Compound	Symmetry	System	Method	Remark	Result
ordered CdS$_{0.5}$Se$_{0.5}$	R3m, No. 160	-1.5% biaxial strain parallel to (0001)	PET-OMat-S (machine-learned potential)	-	energy relative to the unstrained cell 3.413 meV/atom; mean in-plane stress, positive in tension -1.319 GPa
ordered Hf$_{0.5}$Ti$_{0.5}$Fe$_{2}$	F$\bar{4}$3m, No. 216	-	r2SCAN	doubtful	formation energy -0.24 eV per atom
K2Cd2OSe2	C2/m	-3% biaxial strain in the (010) plane	r2SCAN	-	calculated band gap 1.90 eV
BaCaZnAu$_{2}$	I$\bar{4}$m2, No. 119	-	PBEsol	-	resistivity times mean free path, ρλ (in the basal plane) 18.47 10⁻¹⁶ Ω m²; resistivity times mean free path, ρλ (along c) 14.09 10⁻¹⁶ Ω m²; Poisson's ratio (Hill average) 0.386; longitudinal speed of sound in a polycrystal 2.810 km/s; transverse speed of sound in a polycrystal 1.211 km/s; elastic Debye temperature 138.6 K